{"formula": "Ge:Hf0.5Zr0.5O2 in the non-polar Pbcn phase, 37.5% Ge on cation sites", "case": "stress-free, one quasi-random Ge12Hf10Zr10O64 cell", "xc": "DFT (r2SCAN)", "remark": "not checked against measurements", "shortest edge of the pseudocubic cell [Å]": 4.825, "middle edge of the pseudocubic cell [Å]": 4.987, "longest edge of the pseudocubic cell [Å]": 5.420}
{"formula": "Nb(110) with a terrace Cl coverage of 4.9 nm⁻²", "case": "etch step *NbCl2 + *Cl → NbCl3(g) (the Nb is an adatom, and takes Cl from the terrace), 1.23 nm² cell", "xc": "RPBE//r2SCAN+rVV10", "remark": "not checked against measurements; the open-shell product is less sure; the saddle may be that of another motion", "overall barrier (largest rise from any state to a later one, desorption included) [eV]": 2.85}
{"formula": "HfO2/SiO2/Si(110) stack", "case": "interface 1, the upper (110) face of Si against SiO2", "xc": "hybrid DFT (HSE06)", "remark": "one small model of the interface; this method missed its lab check", "valence band offset (VBM of Si less that of amorphous SiO2) [eV]": 3.54, "conduction band offset (CBM of amorphous SiO2 less that of Si) [eV]": 2.81}
{"formula": "cleavage of the Ta(NH2)–NH2 bond in gas-phase Ta(NH2)2", "xc": "PBE0-D3(BJ)//ωB97X-D3(BJ)", "remark": "not checked against measurements", "bond dissociation energy at 0 K [eV]": 4.32}
{"formula": "Hf(NH)Cl3* dissociation to HfNCl3* + H* on the HfN(100) surface exposing both Hf and N", "xc": "optB88-vdW//rev-vdW-DF2", "remark": "this method puts whole depositions too far uphill; the program warned about an electronic state", "reaction energy (each species adsorbed separately) [eV]": 0.24}
{"formula": "amorphous indium zinc oxide with an atomic In:Zn ratio of 1:2", "case": "O atom (bonded to 2 In and 2 Zn; 3.51 Å from the defect) at an O vacancy (charge 0; the missing O was bonded to 2 In and 2 Zn; nearest metals In at 2.0 Å, Zn at 2.0 Å, Zn at 2.1 Å, In at 2.4 Å and Zn at 3.4 Å)", "xc": "HSE06 on r2SCAN geometries", "remark": "such values missed their lab check; a learned potential made the glass; it may ionize in a larger cell", "quadrupole coupling C_Q of ¹⁷O [MHz]": 2.23}
{"formula": "a single Ru adatom on Ru(0001) with Sb in a quarter of its top layer", "xc": "DFT (PBEsol)", "remark": "functionals disagree on its spin; the added element's arrangement is assumed", "energy change on exchange with a surface atom [eV]": -2.917}
{"formula": "gaseous IrMe", "case": "name: methyliridium", "xc": "CCSD(T)//ωB97X-D3(BJ)", "remark": "not checked against measurements", "vertical ionization energy [eV]": 8.35, "adiabatic ionization energy [eV]": 8.33, "vertical electron affinity [eV]": 1.16, "adiabatic electron affinity [eV]": 1.21, "anion vertical detachment energy [eV]": 1.20}
{"formula": "the Σ77 (8-23)[11-2] symmetric tilt grain boundary in CsCl-type IrAl", "xc": "LAK + Landauer transport", "remark": "the same calculation in r2SCAN missed its lab check on pure metals' clean boundaries; may not be converged", "specific resistance [fΩ m²]": 7.63, "mean electron reflection probability [%]": 68.3, "Landauer conductance per area [×10¹⁵ S/m²]": 0.08955}
{"formula": "GeH(OH)2-SiH3 (SiGe cluster model) + F⁻ at TS1 of aqueous Ge-Si bond cleavage", "case": "3 further explicit waters, etchant at 1 mol/L, associative path; at this point: Ge-F forms", "xc": "B3LYP-D4/C-PCM", "Ge-Si distance (bond to the leaving group) [Å]": 2.387, "magnitude of the imaginary frequency [cm-1]": 51, "Ge-F distance (forming bond) [Å]": 2.584, "angle between the forming bond and the bond to the leaving group [degrees]": 74}
{"formula": "H-terminated Si(001)-(2×1) with nonrebonded SB steps", "case": "reaction SnCl4(g) + H* → SnCl3* + HCl(g) (exchange with a surface group; the two bonds swap partners) at a surface Si atom at a step's edge, 4.73 nm² cell", "xc": "transition-state theory on HSE06-D3(BJ)//r2SCAN+rVV10", "remark": "not checked against measurements", "log10 of the rate constant of crossing the barrier in s⁻¹ (from the adsorbed state, 800 °C)": 5.9, "log10 of the rate constant of crossing the barrier in s⁻¹ (from the adsorbed state, 1000 °C)": 7.1}
{"formula": "gaseous WO(OMe)2", "case": "name: dimethoxooxotungsten", "xc": "ωB97X-D3(BJ)", "zero-point energy [eV]": 2.373}
{"formula": "α-cristobalite SiO2(101) with 4.9 Q³ silanols/nm²", "case": "O atom (in H3O3Si; bonded to H and O; accepting an H bond from O, donating an H bond to O) of the adsorbed product of the step O-SiH3* + O3 → O-SiH2(OOOH)* (earlier: SiH3(NiPr2) binds at O-H and loses NiPr2 as HNiPr2), coverage 0.61 per nm²", "xc": "PBEsol ΔSCF on r2SCAN+rVV10 geometries", "remark": "its lab check passed, but had no case like this; the product may have lower forms; less sure, as electrons probably drifted into a level that the hole pulls down", "core-level O 1s binding energy (from the vacuum level of the adsorbate-free surface, calibrated to one measured line) [eV]": 539.62, "core-level O 1s binding-energy shift (relative to the substrate's own line) [eV]": 1.68}
{"formula": "the aqueous equilibrium [WO2(C6H4O2)(OH)(H2O)]⁻ ⇌ [WO3(C6H4O2)(H2O)]²⁻ + H⁺", "case": "ligand, in any protonation state: catecholate", "xc": "ωB97M-V/C-PCM//B3LYP-D4 with no outer waters and a literature proton hydration energy", "remark": "the same calculation in ωB97M-V/SMD missed its lab check", "pKa at 25 °C": 14.9}
{"formula": "amorphous 4:2:3 indium-gallium-zinc oxide", "case": "H on metal at an O vacancy holding two H (charge 0)", "xc": "DFT (r2SCAN)", "remark": "such values missed their lab check, which had only other elements; a learned potential made the glass", "size of the quadrupole coupling C_Q of ²H (mean over 10 sites) [MHz]": 0.059, "size of the quadrupole coupling C_Q of ²H (lowest of 10 sites) [MHz]": 0.033, "size of the quadrupole coupling C_Q of ²H (highest of 10 sites) [MHz]": 0.093, "scatter (1σ) of the size of the quadrupole coupling C_Q of ²H (over 10 sites) [MHz]": 0.020}
{"formula": "Mg2Ir5GaB2", "sg": "#127", "case": "r2SCAN structure", "xc": "LAK + Boltzmann transport with a constant relaxation time", "remark": "the same calculation in r2SCAN missed its lab check on Hall coefficients for a constant mean free path", "ordinary weak-field Hall coefficient at 295 K (negative if electron-like) (field along a) [×10⁻¹⁰ m³/C]": 2.62, "ordinary weak-field Hall coefficient at 295 K (negative if electron-like) (field along c) [×10⁻¹⁰ m³/C]": 3.36, "ordinary weak-field Hall coefficient at 295 K (negative if electron-like) (averaged over directions) [×10⁻¹⁰ m³/C]": 2.87}
{"formula": "isolated neutral Ba–Lu atom pair", "case": "lowest electronic state found, relative to the separate atoms", "xc": "scalar-relativistic PBE0", "remark": "not checked against measurements", "interaction energy (1.5 Å apart) [eV]": 42.14, "interaction energy (1.6 Å apart) [eV]": 29.21, "interaction energy (1.8 Å apart) [eV]": 14.03, "interaction energy (2 Å apart) [eV]": 6.715, "interaction energy (2.2 Å apart) [eV]": 3.006, "interaction energy (2.4 Å apart) [eV]": 1.114}
{"formula": "orthorhombic strontium bismuth tantalate", "sg": "#36", "case": "Sn_Bi defect, with the pure elements as reservoirs", "xc": "rev-vdW-DF2 with HSE06 band edges", "remark": "not checked against measurements", "formation energy with Fermi level in mid gap [eV]": 0.05, "most stable charge with Fermi level in mid gap [e]": 1}
{"formula": "interstitial H in non-crystalline In-Ga oxide of metal ratio In:Ga = 2:1", "case": "180-atom sample no. 2", "xc": "HSE06 (relaxed in HSE06) + transition-state theory with r2SCAN prefactors", "remark": "a learned potential made the glass; the activation energy is too high, to judge by measurements", "activation energy of the defect's diffusivity (charge +1, 100 to 400 °C) [eV]": 1.13, "log10 of the diffusivity's Arrhenius prefactor in cm²/s (charge +1, 100 to 400 °C)": -1.6}
{"formula": "clean (110) surface of tungsten", "case": "(benzene)(1,3-cyclohexadiene)ruthenium adsorbed, 1.13 nm² cell", "xc": "transition-state theory on optB88-vdW//r2SCAN+rVV10", "remark": "not checked against measurements; crowded by its periodic images; the adsorbed molecule has a nearly broken bond", "Arrhenius activation energy of molecular desorption (250 °C) [eV]": 4.41, "log10 of the rate constant of molecular desorption in s⁻¹ (150 °C)": -32.6, "log10 of the rate constant of molecular desorption in s⁻¹ (250 °C)": -22.5, "log10 of the rate constant of molecular desorption in s⁻¹ (350 °C)": -15.8, "log10 of the rate constant of molecular desorption in s⁻¹ (450 °C)": -10.9}
{"formula": "Y-doped wurtzite GaN with Y on 8.33% of cation sites", "case": "(0001) film at +3% biaxial strain, one quasi-random Ga44Y4N48 cell, uniform polarization reversal through the layered hexagonal structure", "xc": "DFT (PBEsol)", "remark": "the same calculation in r2SCAN+rVV10 missed its lab check; real films switch at far lower fields", "intrinsic coercive field from the path's steepest slope (forward) [MV/cm]": 29.2, "intrinsic coercive field from the path's steepest slope (backward) [MV/cm]": 29.2}
{"formula": "amorphous In-Ga-Zn oxide (In:Ga:Zn = 2:1:1)", "case": "O vacancy (charge +1; the missing O was bonded to 3 In and 1 Ga; nearest metals In at 1.9 Å, Ga at 2.2 Å, In at 2.7 Å, In at 3.4 Å and In at 3.6 Å)", "xc": "DFT (r2SCAN)", "remark": "not checked against measurements; a learned potential made the glass; this form is never the stable one in HSE06", "standard deviation of the whole ESR pattern from In, Ga and H hyperfine splittings [mT]": 205.0, "standard deviation of the whole ESR pattern from In, Ga and H hyperfine splittings (without the nucleus that adds most) [mT]": 28.1, "participation ratio of the spin (as a share of a cell of about 170 atoms)": 0.057}
{"formula": "cobalt disilicide (CoSi2)", "sg": "#225", "case": "Sb_Si defect", "xc": "RPBE", "remark": "not checked against measurements", "formation energy relative to that of Sb's most stable site (extreme Co-rich limit, where a native defect costs no energy) [eV]": 0.00, "formation energy relative to that of Sb's most stable site (extreme Si-rich limit, where a native defect costs no energy) [eV]": 0.00, "formation energy relative to that of Sb's most stable site (chemical potentials midway between their two extremes) [eV]": 0.00}
{"formula": "orthorhombic tantalum(V) nitride", "case": "La_Ta defect, on the 8f site with 6 N neighbours at a mean 2.09 Å, with the pure elements as reservoirs", "xc": "hybrid DFT (HSE06)", "remark": "a hybrid suits this metal reservoir poorly; not checked against measurements", "formation energy with Fermi level in mid gap [eV]": 2.71, "most stable charge with Fermi level in mid gap [e]": 0.00, "formation energy with Fermi level at valence band top (charge +4) [eV]": -0.10, "formation energy with Fermi level at valence band top (charge 0) [eV]": 2.71, "formation energy with Fermi level at valence band top (charge -2) [eV]": 5.55}
{"formula": "In-terminated InAs(001)/HfO2 heterostructure", "case": "Hf atom (bonded to 6 O at 2.01 to 2.28 Å; 4.3 Å into the amorphous HfO2 from the interface) in a stack", "xc": "hybrid DFT (HSE06)", "remark": "one small model of the interface", "intrinsic-atomic-orbital (IAO) charge of Hf (ground state) [e]": 1.54}
{"formula": "rock-salt magnesium oxide", "case": "nearest-neighbor H_i–H_i pair, charge +1, spin 1/2, about D2h symmetry, nucleus: Mg with 6 O at 2.06 to 2.14 Å and 1 H at 2.31 Å, 2.14 Å from the atom with the most spin, mean of 4 alike", "xc": "hybrid DFT (HSE06)", "remark": "this charge is never the stable one", "quadrupole coupling eQVzz/h of ²⁵Mg [MHz]": 1.63, "field-gradient asymmetry η": 0.17, "net spin on the atom (in its Voronoi cell) [electrons]": -0.002}
{"formula": "amorphous HfO2 with 6.7 OH/nm²", "case": "reaction O-H* + RuCp2 → O-Ru(C5H5)* + CpH (RuCp2 = bis(cyclopentadienyl)ruthenium), 1.19 nm² cell", "xc": "rev-vdW-DF2//r2SCAN+rVV10", "remark": "not checked against measurements; one patch of a glass that a learned potential made", "reaction energy (from the separated reactants to the adsorbed products) [eV]": 0.39, "reaction energy (from the separated reactants to the separated products) [eV]": 1.59, "reaction energy (from the separated reactants to the separated products, with the surface annealed) [eV]": 1.33, "desorption energy of the gaseous product [eV]": 1.20}
{"formula": "column-ordered wurtzite AlN with dopants occupying complete c-axis columns (Mg on 12.5% and Zr on 12.5% of all cation sites)", "case": "stress-free, Al36Mg6Zr6N48 cell, single domain", "xc": "hybrid DFT (HSE06)", "remark": "not checked against measurements", "piezoelectric constant e33 [C/m²]": 2.01, "piezoelectric constant e31 [C/m²]": -0.71, "piezoelectric constant e15 [C/m²]": -0.29, "piezoelectric constant e31,f of a clamped film [C/m²]": -1.53}
{"formula": "one Fe atom on free-standing graphene with a divacancy whose 4 rim atoms are replaced by N and O in turn", "xc": "RPBE on r2SCAN+rVV10 geometries", "remark": "the same calculation in r2SCAN+rVV10 missed its lab check", "binding energy (at its deepest site, against the free atom, positive if bound) [eV]": 2.74, "energy relative to an adatom on the pristine sheet (at its deepest site) [eV]": -2.76}
{"formula": "amorphous 1:1:2 indium-gallium-zinc oxide", "case": "O atom (bonded to 1 In, 1 Ga and 1 Zn; 3.79 Å from the defect) at interstitial H (charge +1; as a hydroxyl; nearest metals In at 2.5 Å, In at 2.6 Å, Zn at 2.7 Å, In at 2.8 Å and Zn at 2.8 Å)", "xc": "DFT (r2SCAN)", "remark": "such values missed their lab check; a learned potential made the glass", "quadrupole coupling C_Q of ¹⁷O [MHz]": 5.21, "field-gradient asymmetry η": 0.58}
{"formula": "gas-phase dissociation HfBr(NMe2) → Hf(NMe2) + Br", "xc": "CCSD(T)//ωB97X-D3(BJ)", "remark": "not checked against measurements; the spin-orbit correction may lower a closed shell slightly too much", "bond dissociation energy at 0 K [eV]": 4.57}
{"formula": "Al(CH3)2 adsorbed on Al-terminated θ-CuAl2(001) precovered with 2.2 acac per nm²", "case": "1.83 nm² cell, acac: acetylacetonate", "xc": "rev-vdW-DF2", "remark": "this method missed its lab check on clean surfaces; the surface itself rearranges; the layer has a lower arrangement that the search missed; the clean surface's cell may differ in width", "change in adsorption energy from the clean surface (positive if weaker) [eV]": -0.07}